Calculations on TlRuO3 in R-3 with r2SCAN+rVV10 yield a NN Ru–O separation of 1.94 Å and a NN Tl–O separation of 2.47 Å. Calculations on wurtzite-stannite Cu₂HgSe₄Si with r2SCAN meta-GGA yield a NN Si–Se separation of 2.30 Å, a NN Cu–Se separation of 2.40 Å and a NN Hg–Se separation of 2.67 Å. Calculations on At₂GeLa₂ in P3̄m1 with r2SCAN+rVV10 yield a NN La–Ge separation of 3.08 Å and a NN La–At separation of 3.39 Å. With r2SCAN meta-GGA, we obtain for Ag₈Ca₁₉N₇ in Fm3̄m a NN Ca–N separation of 2.33 Å and an Ag–Ag nearest-neighbor distance of 2.96 Å. Calculations on O₄SeTe in Cc with r2SCAN meta-GGA yield a NN Se–O separation of 1.69 Å and a NN Te–O separation of 1.90 Å. Calculations on BaZn in R3̄m with r2SCAN+rVV10 yield a Zn–Zn nearest-neighbor distance of 2.68 Å and a NN Ba–Zn separation of 3.41 Å. With r2SCAN+rVV10, we obtain for As₄CdGa₂Sn in I4̄2m a NN Ga–As separation of 2.47 Å, a NN Cd–As separation of 2.60 Å and a NN Sn–As separation of 2.60 Å. Calculations on PbS₂Tl₂ in P3̄m1 with r2SCAN+rVV10 yield a NN Tl–S separation of 2.92 Å and a NN Pb–S separation of 2.95 Å. Calculations on Ba₃SrZn₂ in P4mm with r2SCAN+rVV10 yield a NN Sr–Zn separation of 3.38 Å and a NN Ba–Zn separation of 3.44 Å. Calculations on Sr2Co3 in P-3m1 with r2SCAN+rVV10 yield a Co–Co nearest-neighbor distance of 2.36 Å and a NN Sr–Co separation of 2.87 Å. Calculations on 1T-HfTe₂ with r2SCAN+rVV10 yield a NN Hf–Te separation of 2.88 Å. Calculations on CaNi₃Sr in P3m1 with r2SCAN+rVV10 yield a Ni–Ni nearest-neighbor distance of 2.35 Å, a NN Ca–Ni separation of 2.61 Å and a NN Sr–Ni separation of 2.78 Å. With r2SCAN meta-GGA, we obtain for monoclinic Nb₂O₆Sr a NN Nb–O separation of 1.87 Å and a NN Sr–O separation of 2.54 Å. Calculations on ClO₃PbV in Pnma with r2SCAN+rVV10 yield a NN V–O separation of 1.61 Å, a NN Pb–O separation of 2.53 Å and a NN Pb–Cl separation of 2.82 Å. With r2SCAN meta-GGA, we obtain for ZnAlAsSe in R3m a NN Zn–As separation of 2.42 Å, a NN Al–As separation of 2.44 Å and a NN Al–Se separation of 2.44 Å. Calculations on lithiowodginite (LiO₈Ta₃) with r2SCAN meta-GGA yield a NN Ta–O separation of 1.86 Å and a NN Li–O separation of 2.09 Å. Calculations on spinel CoO₄Rh₂ with r2SCAN+U yield a NN Co–O separation of 1.99 Å and a NN Rh–O separation of 2.05 Å. With r2SCAN+rVV10, we obtain for PSScSe₃ in P1̄ a NN P–S separation of 2.07 Å, a NN P–Se separation of 2.16 Å and a NN Sc–S separation of 2.66 Å. With r2SCAN+rVV10, we obtain for BrCl₂Ir in C2/m a NN Ir–Cl separation of 2.35 Å and a NN Ir–Br separation of 2.48 Å. Calculations on CuP₃Si₂ in Cc with r2SCAN meta-GGA yield a NN Si–P separation of 2.21 Å and a NN Cu–P separation of 2.25 Å. With r2SCAN meta-GGA, we obtain for YCuOSe in P4/nmm a NN Y–O separation of 2.23 Å and a NN Cu–Se separation of 2.50 Å. Calculations on AcHgLa₂ in P4/mmm with r2SCAN meta-GGA yield a NN La–Hg separation of 3.37 Å and a NN La–Ac separation of 3.80 Å. Calculations on C₁₂H₁₂Eu₂O₁₆ in P1̄ with r2SCAN+rVV10 yield a NN H–O separation of 0.97 Å, a NN H–C separation of 1.08 Å, a NN C–O separation of 1.25 Å, a C–C nearest-neighbor distance of 1.39 Å and a NN Eu–O separation of 2.37 Å. Calculations on MnCN2 in R-3m with r2SCAN meta-GGA yield a NN C–N separation of 1.23 Å and a NN Mn–N separation of 2.24 Å. Calculations on Ca₂LaRu in Cmcm with r2SCAN+rVV10 yield a NN La–Ru separation of 2.54 Å and a NN Ca–Ru separation of 3.11 Å. With r2SCAN meta-GGA, we obtain for Hf₄N₅Sc in I4/m a NN Hf–N separation of 2.25 Å and a NN Sc–N separation of 2.26 Å. Calculations on C₇H₇ClCoN₂O₄ in C2/c with r2SCAN+rVV10 yield a NN C–H separation of 1.08 Å, a NN C–O separation of 1.25 Å, a NN C–N separation of 1.33 Å, a NN Co–O separation of 2.02 Å and a NN Co–Cl separation of 2.59 Å. Calculations on Ge2SeS in P21/m with r2SCAN+rVV10 yield a NN Ge–S separation of 2.43 Å and a NN Ge–Se separation of 2.54 Å. Calculations on BBrF₄Pb in C2/m with r2SCAN+rVV10 yield a NN B–F separation of 1.37 Å, a NN Pb–F separation of 2.52 Å and a NN Pb–Br separation of 2.83 Å. Calculations on Cr₂Te₄V in C2/m with r2SCAN meta-GGA yield a NN Cr–Te separation of 2.71 Å and a NN V–Te separation of 2.79 Å. With r2SCAN+rVV10, we obtain for Bi₂Rh in C2/m a NN Rh–Bi separation of 2.73 Å. With r2SCAN meta-GGA, we obtain for B₂CLaRh₂ in I4/mmm a NN B–C separation of 1.50 Å, a NN Rh–B separation of 2.22 Å and a NN La–C separation of 2.75 Å.